Relaxed structures from a DFT study of Cd on Si's site at the 90° Shockley partial in Si (Fd-3m)

They can include metastable forms and reference structures, such as a clean host or a free molecule. Learned potentials proposed many of the starting structures, and made any amorphous part.

The defect in the dipole's cell (CdSi575, charge -2), relaxed in r2SCAN:
576
Lattice="18.8433 -18.9121 -0.0004 21.0148 18.9121 -0.0003 0 0 15.3992" pbc="T T T"
Si 16.468 -12.981 0.035
Si 23.086 -12.991 0.046
Si 18.68 -12.196 0.034
Si 25.259 -12.157 0.041
Si 11.934 -9.842 0.026
Si 18.644 -9.837 -0.001
Si 7.475 -6.649 0.046
Si 9.705 -5.78 0.044
Si 30.75 3.385 0.042
Si 30.731 5.801 0.032
Si 32.957 6.673 0.037
Si 21.789 9.85 0.002
Si 28.499 9.866 0.026
Si 15.17 12.163 0.011
Si 21.752 12.211 0.031
Si 17.345 12.996 0.021
Si 23.967 13.002 0.041
Si 21.009 -16.15 0.091
Si 16.57 -15.341 0.067
Si 9.694 -3.366 0.068
Si 31.827 -2.936 0.055
Si 5.065 -2.746 0.101
Si 38.007 -0.387 0.121
Si 35.782 0.42 0.137
Si 35.38 2.77 0.069
Si 8.651 2.899 0.131
Si 4.343 3.569 0.098
Si 17.25 15.346 0.061
Si 23.868 15.362 0.079
Si 19.426 16.16 0.07
Si 2.48 0.404 0.173
Si 4.737 -0.39 0.251
Si 31.464 -0.648 0.358
Si 9.092 0.621 0.534
Si 29.268 -0.596 1.233
Si 11.359 0.63 1.436
Si 28.666 -2.821 1.749
Si 15.75 -0.392 1.704
Si 26.448 -3.55 1.844
Si 13.15 -3.468 1.83
Si 15.449 -2.736 1.832
Si 18.013 0.395 1.778
Si 18.299 2.743 1.833
Si 11.78 2.912 1.791
Si 13.995 3.601 1.813
Si 14.055 5.94 1.848
Si 15.3 -9.828 1.926
Si 21.95 -9.843 1.925
Si 28.521 -9.795 1.871
Si 17.529 -9.049 1.918
Si 24.146 -9.031 1.916
Si 30.721 -6.754 1.863
Si 17.562 -6.686 1.883
Si 24.171 -6.686 1.885
Si 32.92 -5.99 1.943
Si 19.793 -5.899 1.882
Si 26.377 -5.896 1.862
Si 13.087 -5.846 1.881
Si 19.909 -3.538 1.851
Si 22.148 -2.739 1.856
Si 22.576 -0.404 1.875
Si 24.941 0.34 1.948
Si 25.062 2.714 1.899
Si 20.539 3.545 1.853
Si 27.333 3.509 1.853
Si 20.642 5.905 1.88
Si 27.355 5.877 1.874
Si 29.616 6.646 1.95
Si 16.263 6.705 1.873
Si 22.877 6.693 1.894
Si 9.689 6.801 1.866
Si 16.282 9.049 1.903
Si 29.619 9.044 1.948
Si 22.904 9.059 1.921
Si 11.898 9.836 1.869
Si 18.479 9.854 1.916
Si 25.134 9.852 1.928
Si 18.439 12.208 1.948
Si 17.697 -16.14 2.005
Si 19.894 -15.349 2.009
Si 13.11 -12.998 1.964
Si 19.789 -12.993 1.967
Si 15.331 -12.199 1.954
Si 21.987 -12.197 1.964
Si 10.821 -9.011 1.952
Si 10.829 -6.611 1.956
Si 6.318 -5.883 1.977
Si 32.868 -3.668 1.996
Si 6.244 -3.511 2.014
Si 34.999 -2.761 1.989
Si 8.465 -2.645 2.028
Si 31.988 2.672 1.988
Si 5.441 2.769 2.034
Si 34.196 3.54 1.982
Si 7.57 3.661 2.043
Si 7.511 5.993 1.972
Si 25.106 12.222 1.961
Si 20.637 13.004 1.96
Si 20.532 15.361 1.998
Si 22.729 16.155 2.011
Si 1.411 -0.397 2.095
Si 34.761 -0.395 2.065
Si 39.019 0.41 2.078
Si 32.544 0.341 2.166
Si 5.806 0.422 2.201
Si 8.085 -0.309 2.391
Si 12.381 -0.301 3.428
Cd 29.259 0.538 3.454
Si 14.675 0.409 3.605
Si 29.607 -3.648 3.734
Si 12.026 -2.642 3.746
Si 19.093 -0.4 3.702
Si 21.348 0.403 3.718
Si 15.006 2.753 3.728
Si 10.778 3.76 3.741
Si 18.627 -9.854 3.85
Si 25.226 -9.822 3.846
Si 20.838 -9.071 3.846
Si 14.188 -9.018 3.847
Si 27.424 -9.04 3.796
Si 20.858 -6.72 3.812
Si 27.42 -6.719 3.788
Si 14.209 -6.646 3.81
Si 29.623 -5.973 3.771
Si 16.458 -5.889 3.803
Si 23.064 -5.937 3.81
Si 23.139 -3.599 3.786
Si 16.556 -3.531 3.762
Si 25.346 -2.867 3.8
Si 18.814 -2.748 3.768
Si 21.631 2.754 3.774
Si 28.505 2.884 3.786
Si 17.23 3.538 3.758
Si 23.895 3.537 3.784
Si 17.332 5.895 3.792
Si 23.988 5.903 3.812
Si 10.783 6.065 3.779
Si 13 6.749 3.776
Si 19.548 6.696 3.807
Si 26.238 6.68 3.808
Si 12.998 9.071 3.79
Si 19.575 9.056 3.836
Si 26.261 9.061 3.847
Si 15.199 9.837 3.833
Si 21.791 9.849 3.848
Si 21.009 -16.151 3.943
Si 16.55 -15.353 3.923
Si 16.453 -12.993 3.888
Si 23.086 -12.992 3.896
Si 18.666 -12.211 3.886
Si 25.259 -12.156 3.89
Si 11.959 -9.804 3.875
Si 7.477 -6.652 3.896
Si 9.707 -5.782 3.895
Si 9.697 -3.367 3.917
Si 31.769 -2.85 3.896
Si 35.354 2.76 3.926
Si 30.793 3.503 3.884
Si 4.343 3.568 3.949
Si 30.79 5.877 3.879
Si 32.997 6.73 3.885
Si 28.5 9.862 3.875
Si 15.163 12.17 3.87
Si 21.754 12.21 3.88
Si 17.337 13.005 3.876
Si 23.968 13.002 3.89
Si 17.238 15.359 3.917
Si 23.869 15.361 3.93
Si 19.416 16.165 3.929
Si 5.066 -2.746 3.951
Si 25.799 -0.595 4.031
Si 31.497 -0.542 4.044
Si 37.943 -0.388 4.013
Si 2.485 0.404 4.027
Si 35.684 0.402 4.049
Si 8.652 2.898 3.98
Si 4.741 -0.39 4.102
Si 9.096 0.619 4.381
Si 27.932 -0.616 5.224
Si 11.365 0.63 5.282
Si 28.492 -2.86 5.618
Si 15.751 -0.395 5.554
Si 18.013 0.391 5.625
Si 11.783 2.912 5.639
Si 28.519 -9.794 5.72
Si 30.718 -6.762 5.688
Si 17.549 -6.696 5.736
Si 24.118 -6.745 5.742
Si 26.322 -6.019 5.731
Si 19.777 -5.911 5.733
Si 13.084 -5.849 5.731
Si 26.356 -3.713 5.715
Si 19.877 -3.552 5.705
Si 13.149 -3.47 5.68
Si 22.102 -2.751 5.706
Si 15.448 -2.739 5.681
Si 22.313 -0.39 5.682
Si 24.52 0.398 5.711
Si 18.298 2.74 5.68
Si 24.973 2.73 5.709
Si 20.534 3.543 5.698
Si 27.275 3.52 5.686
Si 13.997 3.599 5.66
Si 14.057 5.939 5.695
Si 20.642 5.903 5.728
Si 27.33 5.884 5.744
Si 16.265 6.702 5.72
Si 22.876 6.695 5.739
Si 9.689 6.802 5.715
Si 11.897 9.829 5.708
Si 13.095 -13.008 5.816
Si 19.779 -13.005 5.818
Si 15.319 -12.208 5.81
Si 21.975 -12.216 5.816
Si 21.927 -9.87 5.777
Si 15.293 -9.837 5.777
Si 17.521 -9.058 5.772
Si 24.12 -9.075 5.771
Si 10.817 -9.017 5.802
Si 10.827 -6.615 5.809
Si 32.899 -5.96 5.787
Si 6.32 -5.883 5.826
Si 32.828 -3.625 5.824
Si 34.965 -2.75 5.842
Si 31.954 2.682 5.83
Si 34.176 3.529 5.843
Si 7.511 5.993 5.822
Si 29.602 6.636 5.792
Si 16.283 9.046 5.751
Si 29.612 9.037 5.803
Si 22.905 9.06 5.769
Si 18.48 9.853 5.763
Si 25.134 9.852 5.776
Si 18.438 12.209 5.795
Si 25.107 12.222 5.809
Si 20.637 13.003 5.809
Si 20.532 15.359 5.847
Si 17.691 -16.146 5.856
Si 19.888 -15.357 5.86
Si 6.246 -3.512 5.863
Si 8.467 -2.646 5.878
Si 1.413 -0.399 5.943
Si 39.02 0.408 5.929
Si 5.443 2.769 5.884
Si 7.572 3.661 5.893
Si 22.729 16.153 5.861
Si 34.556 -0.407 5.977
Si 32.249 0.32 6.062
Si 5.811 0.423 6.052
Si 8.091 -0.308 6.24
Si 12.383 -0.301 7.278
Si 27.715 0.34 7.341
Si 29.588 -3.698 7.54
Si 14.675 0.407 7.455
Si 27.417 -6.755 7.649
Si 29.617 -6.014 7.594
Si 23.159 -3.554 7.637
Si 16.539 -3.543 7.618
Si 18.794 -2.758 7.627
Si 25.366 -2.765 7.611
Si 12.027 -2.641 7.597
Si 19.043 -0.406 7.582
Si 25.522 -0.4 7.639
Si 21.277 0.407 7.612
Si 28.342 2.65 7.601
Si 15.006 2.751 7.578
Si 21.609 2.756 7.628
Si 17.23 3.535 7.607
Si 23.872 3.543 7.632
Si 10.782 3.76 7.59
Si 17.333 5.891 7.64
Si 10.785 6.065 7.628
Si 13.002 6.749 7.624
Si 12.998 9.072 7.633
Si 16.454 -12.993 7.739
Si 23.084 -12.997 7.747
Si 18.668 -12.208 7.738
Si 25.257 -12.165 7.744
Si 11.924 -9.852 7.725
Si 18.63 -9.849 7.702
Si 25.222 -9.834 7.699
Si 14.162 -9.051 7.698
Si 20.842 -9.061 7.697
Si 27.424 -9.068 7.659
Si 14.191 -6.67 7.662
Si 20.862 -6.705 7.665
Si 7.477 -6.65 7.747
Si 16.442 -5.906 7.656
Si 23.071 -5.907 7.66
Si 9.707 -5.781 7.745
Si 30.703 3.362 7.73
Si 30.707 5.786 7.728
Si 23.978 5.909 7.666
Si 19.547 6.695 7.655
Si 26.225 6.702 7.667
Si 32.939 6.659 7.735
Si 19.576 9.055 7.683
Si 26.255 9.075 7.705
Si 15.197 9.843 7.675
Si 21.791 9.848 7.697
Si 28.498 9.865 7.727
Si 15.157 12.179 7.704
Si 21.755 12.209 7.728
Si 17.334 13.006 7.721
Si 23.969 13.001 7.739
Si 21.009 -16.154 7.792
Si 16.551 -15.353 7.774
Si 9.698 -3.366 7.768
Si 31.735 -2.867 7.759
Si 5.069 -2.747 7.8
Si 37.931 -0.392 7.847
Si 35.353 2.759 7.774
Si 8.655 2.898 7.83
Si 4.342 3.564 7.799
Si 17.229 15.36 7.757
Si 23.872 15.36 7.778
Si 19.41 16.162 7.774
Si 2.487 0.402 7.874
Si 35.661 0.397 7.874
Si 4.743 -0.391 7.95
Si 31.252 -0.584 8.081
Si 9.101 0.62 8.232
Si 28.983 -0.606 9.025
Si 11.37 0.629 9.135
Si 15.733 -0.393 9.418
Si 30.719 -6.764 9.531
Si 26.407 -3.589 9.53
Si 13.145 -3.472 9.533
Si 28.617 -2.885 9.472
Si 15.441 -2.74 9.537
Si 22.319 -0.394 9.549
Si 17.986 0.395 9.5
Si 18.288 2.742 9.537
Si 11.785 2.912 9.491
Si 27.255 3.498 9.537
Si 14 3.597 9.512
Si 14.059 5.937 9.544
Si 15.287 -9.842 9.627
Si 21.944 -9.849 9.626
Si 28.524 -9.807 9.577
Si 17.518 -9.06 9.621
Si 24.139 -9.042 9.619
Si 17.546 -6.698 9.587
Si 24.154 -6.7 9.585
Si 32.905 -5.972 9.632
Si 13.08 -5.853 9.583
Si 19.775 -5.91 9.586
Si 26.359 -5.928 9.561
Si 19.876 -3.552 9.559
Si 22.104 -2.748 9.561
Si 24.54 0.415 9.566
Si 24.954 2.752 9.566
Si 20.526 3.547 9.556
Si 20.636 5.907 9.581
Si 27.328 5.875 9.585
Si 29.593 6.627 9.647
Si 16.268 6.699 9.568
Si 22.869 6.698 9.593
Si 9.693 6.792 9.569
Si 16.284 9.043 9.593
Si 22.901 9.062 9.621
Si 11.899 9.826 9.554
Si 18.481 9.85 9.611
Si 25.129 9.859 9.631
Si 18.439 12.206 9.639
Si 17.697 -16.143 9.703
Si 19.894 -15.351 9.708
Si 13.085 -13.019 9.664
Si 19.788 -12.996 9.667
Si 15.313 -12.213 9.657
Si 21.985 -12.202 9.665
Si 10.812 -9.024 9.652
Si 10.824 -6.619 9.658
Si 6.319 -5.883 9.676
Si 32.832 -3.639 9.672
Si 6.247 -3.511 9.713
Si 34.97 -2.758 9.688
Si 8.468 -2.646 9.727
Si 31.945 2.659 9.683
Si 5.444 2.768 9.733
Si 34.171 3.52 9.687
Si 7.573 3.659 9.742
Si 7.513 5.989 9.673
Si 29.609 9.033 9.651
Si 25.105 12.226 9.662
Si 20.639 12.999 9.656
Si 20.533 15.356 9.69
Si 22.73 16.153 9.706
Si 1.412 -0.399 9.786
Si 34.594 -0.41 9.821
Si 39.018 0.408 9.762
Si 5.816 0.422 9.898
Si 32.297 0.308 9.954
Si 8.093 -0.308 10.088
Si 12.38 -0.302 11.137
Si 28.023 0.323 11.052
Si 14.674 0.408 11.323
Si 29.638 -3.734 11.416
Si 12.023 -2.643 11.449
Si 19.056 -0.399 11.44
Si 25.736 -0.394 11.381
Si 28.391 2.659 11.436
Si 15.005 2.753 11.435
Si 10.78 3.756 11.443
Si 25.227 -9.825 11.546
Si 20.851 -9.05 11.546
Si 14.165 -9.048 11.548
Si 27.423 -9.048 11.5
Si 14.193 -6.667 11.513
Si 20.879 -6.693 11.513
Si 27.421 -6.727 11.486
Si 29.638 -6.04 11.457
Si 16.445 -5.902 11.507
Si 23.093 -5.889 11.507
Si 16.543 -3.54 11.47
Si 23.194 -3.534 11.479
Si 18.801 -2.753 11.481
Si 25.415 -2.741 11.456
Si 21.296 0.41 11.478
Si 21.608 2.758 11.485
Si 17.231 3.536 11.468
Si 23.871 3.552 11.497
Si 17.331 5.893 11.495
Si 23.973 5.913 11.521
Si 10.786 6.06 11.482
Si 13.002 6.746 11.471
Si 19.548 6.693 11.512
Si 26.226 6.687 11.517
Si 13 9.067 11.48
Si 19.574 9.052 11.536
Si 15.202 9.83 11.519
Si 15.168 12.161 11.545
Si 21.015 -16.151 11.639
Si 16.556 -15.348 11.618
Si 16.456 -12.989 11.586
Si 23.089 -12.992 11.595
Si 18.671 -12.202 11.585
Si 25.26 -12.158 11.591
Si 11.927 -9.849 11.576
Si 18.636 -9.843 11.55
Si 7.474 -6.653 11.596
Si 9.704 -5.784 11.595
Si 9.695 -3.368 11.619
Si 31.776 -2.891 11.625
Si 5.067 -2.746 11.648
Si 35.359 2.758 11.62
Si 30.729 3.376 11.588
Si 4.347 3.569 11.646
Si 30.716 5.794 11.582
Si 32.947 6.664 11.587
Si 26.254 9.066 11.551
Si 21.791 9.843 11.552
Si 28.495 9.86 11.577
Si 21.755 12.206 11.579
Si 17.341 13 11.567
Si 23.967 13.004 11.589
Si 17.241 15.353 11.602
Si 23.869 15.361 11.626
Si 19.419 16.16 11.618
Si 37.951 -0.392 11.687
Si 2.498 0.405 11.711
Si 35.692 0.399 11.717
Si 8.652 2.897 11.68
Si 4.749 -0.39 11.794
Si 31.333 -0.605 11.969
Si 9.093 0.619 12.083
Si 29.064 -0.595 12.89
Si 11.358 0.63 12.986
Si 28.66 -2.874 13.326
Si 15.755 -0.394 13.278
Si 11.781 2.91 13.343
Si 28.521 -9.795 13.422
Si 30.737 -6.786 13.39
Si 17.559 -6.689 13.435
Si 24.168 -6.688 13.434
Si 13.082 -5.851 13.433
Si 19.791 -5.898 13.434
Si 26.374 -5.916 13.41
Si 26.445 -3.576 13.38
Si 13.147 -3.47 13.383
Si 19.902 -3.539 13.404
Si 15.446 -2.738 13.389
Si 22.139 -2.734 13.404
Si 22.439 -0.385 13.369
Si 18.023 0.392 13.37
Si 24.708 0.402 13.36
Si 18.3 2.742 13.394
Si 24.993 2.75 13.41
Si 20.541 3.54 13.422
Si 27.29 3.492 13.386
Si 13.994 3.604 13.364
Si 14.054 5.945 13.398
Si 20.642 5.902 13.439
Si 27.342 5.872 13.43
Si 16.264 6.704 13.42
Si 9.689 6.801 13.416
Si 16.282 9.047 13.447
Si 11.905 9.812 13.406
Si 17.705 -16.138 13.547
Si 13.096 -13.013 13.515
Si 19.793 -12.99 13.514
Si 15.322 -12.206 13.506
Si 21.989 -12.196 13.513
Si 15.296 -9.835 13.476
Si 21.951 -9.841 13.474
Si 17.526 -9.052 13.47
Si 10.815 -9.021 13.503
Si 24.146 -9.033 13.467
Si 10.826 -6.617 13.508
Si 32.926 -6.003 13.476
Si 6.317 -5.882 13.526
Si 32.879 -3.681 13.52
Si 35 -2.766 13.538
Si 31.971 2.658 13.541
Si 34.189 3.527 13.537
Si 7.512 5.992 13.522
Si 29.602 6.633 13.5
Si 22.878 6.686 13.459
Si 29.612 9.036 13.502
Si 22.904 9.055 13.478
Si 18.48 9.851 13.462
Si 25.129 9.858 13.479
Si 18.44 12.205 13.49
Si 25.103 12.226 13.509
Si 20.639 13 13.505
Si 20.535 15.356 13.539
Si 19.9 -15.346 13.554
Si 6.243 -3.511 13.563
Si 8.464 -2.645 13.578
Si 1.432 -0.396 13.624
Si 39.051 0.416 13.594
Si 5.442 2.769 13.583
Si 7.571 3.661 13.592
Si 22.732 16.153 13.555
Si 34.663 -0.411 13.667
Si 32.394 0.313 13.802
Si 5.806 0.422 13.751
Si 8.085 -0.308 13.941
Si 28.107 0.328 14.903
Si 12.374 -0.3 14.981
Si 14.664 0.411 15.161
Si 27.428 -6.72 15.339
Si 29.648 -6.042 15.304
Si 29.665 -3.737 15.274
Si 16.556 -3.534 15.316
Si 23.214 -3.524 15.328
Si 18.819 -2.749 15.327
Si 25.439 -2.733 15.305
Si 12.023 -2.641 15.298
Si 19.144 -0.403 15.295
Si 25.834 -0.394 15.253
Si 21.436 0.387 15.344
Si 21.65 2.746 15.342
Si 28.423 2.663 15.295
Si 15.002 2.755 15.281
Si 17.227 3.541 15.313
Si 10.778 3.76 15.291
Si 17.329 5.898 15.344
Si 10.783 6.065 15.329
Si 12.999 6.753 15.328
Si 12.997 9.076 15.344
Si 25.229 -9.823 15.395
Si 14.171 -9.041 15.396
Si 20.857 -9.044 15.394
Si 27.423 -9.041 15.35
Si 14.199 -6.661 15.361
Si 20.889 -6.686 15.361
Si 16.452 -5.897 15.354
Si 23.103 -5.881 15.356
Si 23.922 3.509 15.371
Si 23.996 5.885 15.38
Si 19.545 6.698 15.36
Si 26.239 6.692 15.363
Si 19.573 9.058 15.386
Si 26.258 9.069 15.394
Si 15.201 9.833 15.377
